formula, space group, case, functional, remark, result
methylated amorphous SiO2 with 2.8 Si-CH3/nm² and 1.4 OH/nm² (model of SiOCH), -, "reaction [C4H12NSi]* + Ru(PhEt)(Et-chd) → [C4H12NSi]Ru(PhEt)* + Et-chd (Ru(PhEt)(Et-chd) = (1-ethyl-1,4-cyclohexadiene)(ethylbenzene)ruthenium) at a full inhibitor layer of bis(dimethylamino)dimethylsilane (bound by SiMe2(NMe2)2 + H* → SiC4H12N* + C2H7N; 0.7 per nm²), 1.45 nm² cell", HSE06-D3(BJ)//r2SCAN+rVV10, "not checked against measurements; from a constrained structure, not a true saddle; one patch of a glass that a learned potential made; the slab may have a lower form", energy of the transition state with respect to the separated reactants 2.12 eV; reaction barrier from the adsorbed state 2.92 eV
the reaction Al(acac)(CH3)2* → Al(acac)(CH3)* + CH3* on Al/Co-terminated CoAl(110), -, acac: acetylacetonate, rev-vdW-DF2, the program warned about an electronic state, "breaking Al-C bond distance at the TS 3.14 Å; magnitude of the imaginary vibrational wavenumber at the saddle point, slab kept rigid 23 cm⁻¹; net Bader charge on the adsorbate in the activated complex -1.33 e; ZPE(TS) − ZPE(reactant state) -0.02 eV"
isolated neutral K–Os diatomic system, -, "lowest electronic state found, the interaction energy over the bare nuclei's repulsion", scalar-relativistic r2SCAN, not checked against measurements, Coulomb screening function at an internuclear distance of 0.7 Å 0.0211; Coulomb screening function at an internuclear distance of 0.8 Å 0.0144; Coulomb screening function at an internuclear distance of 0.9 Å 0.00980
isolated neutral C–Lu diatomic system, -, "lowest electronic state found, classical scattering by the repulsive part of the potential, by centre-of-mass energy", scalar-relativistic MP2, "not checked against measurements; less sure, as one determinant describes the pair poorly", diffusion cross section at 100 eV 2.52 Å²; diffusion cross section at 300 eV 1.54 Å²; diffusion cross section at 1000 eV 0.765 Å²; diffusion cross section at 3000 eV 0.359 Å²
"antipolar orthorhombic (Pbca) ZrO2 doped with 12.5 cat.% Sb, charge-compensated by oxygen vacancies on 3.12% of the O sites", -, "stress-free, one quasi-random Zr28Sb4O62 cell", LDA, not checked against measurements, "pseudocubic lattice parameter, shortest axis 5.038 Å; intermediate axis length of the pseudocubic unit cell 5.083 Å; longest pseudocubic lattice parameter 5.219 Å"
reaction Ti(cyclo[CCHCHCHCH])* → Ti* + cyclo[CCHCHCHCH]* on Si-terminated C54-TiSi2(111) precovered with 2.2 Ti(Cp) per nm², -, 1.82 nm² cell, optB88-vdW//rev-vdW-DF2, "the same calculation in rev-vdW-DF2 missed its lab check on clean surfaces' barriers; only an estimate, as no saddle converged", forward activation barrier from the adsorbed reactant 2.02 eV
cubic cobalt monosilicide (CoSi), P213, Si–vacancy pair on the Co sublattice, PBEsol, the same calculation in r2SCAN missed its lab check on diffusion in compounds, "diffusion barrier 3.31 eV; sum of defect formation energy and migration barrier, stoichiometric crystal at 300 °C 8.60 eV"
"F-covered monoclinic ZrO2(-111), 18.0 F atoms/nm²", -, "reaction Zr* + F* + HCl(g) → ZrCl* + HF(g) at a top Zr atom (originally bonded to already come out onto the surface, 6.4 Å from its site, and has 6 F), in a rebuilt form of the surface, 1.33 nm² cell", rev-vdW-DF2//r2SCAN+rVV10, "not checked against measurements; the surface has many rebuilt forms, and lower ones may exist; the surface is metastable, as it has a lower form", reaction energy for uptake of the ligand 0.26 eV
InAs (F-43m) with Cd replacing 3.12% of the In atoms (5.6×10²⁰ cm⁻³), -, "periodic array of neutral dopants, at the undoped r2SCAN+rVV10 lattice, no spin-orbit coupling", r2SCAN, the same calculation in HSE06 missed its lab check, blue shift of the absorption edge 0.390 eV; hole optical effective mass 0.477 m₀; unscreened plasma energy ħω_p 1.27 eV
diamond cubic Si, Fd-3m, "Al on Si's site next to interstitial Fe, charge 0, spin 3/2, about Cs symmetry, nucleus: Si with 4 Si at 2.32 to 2.35 Å, 4.82 Å from the atom with the most spin", r2SCAN on HSE06 geometries, the isotropic part lacks core polarization, A_iso(²⁹Si) -10.2 MHz; ²⁹Si anisotropic hyperfine parameter b (with A∥ = a + 2b) -1.89 MHz
dissociation of adsorbed RuOF2 into adsorbed RuF2 and O on Ru(0001), -, -, harmonic transition-state theory on RPBE//rev-vdW-DF2, further bonds break past the saddle, log10 of the rate constant of the forward reaction in s⁻¹ at 200 °C 9.5; log10 of the rate constant of the forward reaction in s⁻¹ at 300 °C 10.2; log10 of the rate constant of the forward reaction in s⁻¹ at 400 °C 10.7; log10 of the reverse reaction rate per site in s⁻¹ at unit coverages and 300 °C 4.8; log10 of the reactive sticking coefficient at 300 °C 0.0
SiIN(C(CH3)(NCH3))(CH3) adsorbed on Si-terminated MnP-type RhSi(011) (axes b < a < c), -, -, optB88-vdW//rev-vdW-DF2, the same calculation in rev-vdW-DF2 missed its lab check, "E_form relative to CH4, NH3, SiH4, HI and H2 gases 0.46 eV"
"NH3 adsorbed on hydroxylated wurtzite ZnO(0001), with 5.6 bridging OH per nm²", -, "coverage 0.92 per nm², intact", RPA@PBEsol//r2SCAN+rVV10, not checked against measurements; the slab has an unscreened polarization field; a bond of the surface opens, ΔE_ads (negative means binding) -0.91 eV
Cl-doped Σ7 (321)[-111] symmetric tilt grain boundary of fcc Ir, -, "substituting for Ir, 1.21 solute atoms per nm²", PBEsol+SOC + Landauer transport, the same calculation in r2SCAN missed its lab check on pure metals' clean boundaries; may not be converged, solute-induced increase in specific grain boundary resistance 0.010 fΩ m²; specific resistance 0.753 fΩ m²; average probability of electron reflection 59.0 %; Landauer conductance per unit area 0.7838 ×10¹⁵ S/m²
"indium zinc oxide (amorphous, 1 In per 3 Zn)", -, "Zn atom (bonded to 4 O; 3.76 Å from the defect) at an O vacancy holding one H (charge +1; as H on metal; the missing O was bonded to 3 In and 1 Zn; nearest metals Zn at 2.0 Å, In at 2.1 Å, In at 2.2 Å, In at 2.7 Å and Zn at 2.8 Å)", r2SCAN, such values missed their lab check; a learned potential made the glass, ⁶⁷Zn quadrupole coupling C_Q (eQV_zz/h) 9.6 MHz; EFG asymmetry parameter η 0.33
a shorted capacitor of polar (Pca21) Hf0.5Zr0.5O2 (001) between W(110) electrodes, -, "8 cation planes thick, ordered alloy, bcc W strained to fit the film, abrupt single-domain model, polarization counted from cubic fluorite, with 1/2 O removed and 1/2 F added for each outermost cation at its top interface, at the top electrode", r2SCAN+rVV10, this method missed its lab check; includes any change in the interface's bonding, "n-type SBH difference between polarization states (away from minus toward the electrode) -0.37 eV; n-type Schottky barrier shift for P away from the electrode relative to P toward it, rescaled to a thick ferroelectric layer -0.34 eV; effective screening length λ_eff -0.027 Å"
nitrogen substituting for oxygen in amorphous indium gallium zinc oxide (In:Ga:Zn = 3:1:1), -, "charge 0, with N bonded to In at 2.12 Å, In at 2.12 Å, In at 2.21 Å", r2SCAN, a learned potential made the glass, net atomic charge of that N from Bader analysis -1.08 e
breaking of the germanium-germanium bond in GeH2(GeH3)-GeH3 (a molecular model of germanium) by liquid water, -, "3 further explicit waters, in pure water, direct path with no adduct", PBE0-D3(BJ)/SMD//B3LYP-D4, "this method missed its lab check; the change with temperature is unreliable; rough, as its top isn't a saddle; ωB97M-V's barriers for Ge and SiGe are far above those from measured etch rates", log10(k_Eyring/s⁻¹) per bond at 80 °C in pure water -13.8; log10(k_Eyring/s⁻¹) per bond at 160 °C in pure water -10.2
Ce-doped tetragonal ZrO2 (P42/nmc) with 37.5% of the cation sites substituted, -, "stress-free, one quasi-random Zr20Ce12O64 cell", PBEsol, not checked against measurements, mean electronic dielectric constant 6.50
cubic carbon (C), Fd-3m, "(V_{C} + V_{C}) complex, charge 0, spin 1, about C2 symmetry, nucleus: C with 3 C at 1.49 to 1.51 Å, 2.73 Å from the atom with the most spin, mean of 2 alike", PBEsol on HSE06 geometries, the ground state is unsure; may be spin-contaminated, ¹³C Fermi contact term a 56.6 MHz; axial component b of the carbon-13 hyperfine tensor (A∥ = a + 2b) 13.7 MHz; Voronoi spin population of the atom 0.264 electrons
gaseous RhMeCl, -, name: chloro(methyl)rhodium, B2GP-PLYP-D3(BJ)//ωB97X-D3(BJ), not checked against measurements, ionization energy without geometry relaxation 8.94 eV; adiabatic ionization energy 8.76 eV; vertical electron affinity 1.68 eV; AEA 2.09 eV; E(neutral) − E(anion) at the anion's equilibrium geometry 2.80 eV
bare W(110) surface, -, "reaction HfCpCl3 → Hf(C5H5)Cl2* + Cl* (HfCpCl3 = trichloro(cyclopentadienyl)hafnium) at a full inhibitor layer of aniline (bound by aniline → C6H6N* + ½ H2; 2.0 per nm²), 1.48 nm² cell", r2SCAN+rVV10, not checked against measurements, adsorbed-product state energy with respect to the isolated reactants -1.18 eV
Si-doped monoclinic HfO2 (P21/c) with 18.8% of cation sites substituted, -, "stress-free, one quasi-random Hf26Si6O64 cell", HSE06, not checked against measurements; the monoclinic phase is strongly distorted, mean electronic dielectric constant 4.11
gas-phase dissociative ionization e⁻ + W(CO)5(CNMe) → W(CO)4(CNMe)⁺ + CO + 2 e⁻, -, CNMe: methyl isocyanide, ωB97M-V//ωB97X-D3(BJ), not checked against measurements; far from the other functionals, thermochemical reaction threshold ΔE(0 K) 8.92 eV